Simulation summary

[r²SCAN] Sr2P3 in Pnna: ε″ (interband, 3 eV) = 7.4, ε″ (interband, 5 eV) = 8.5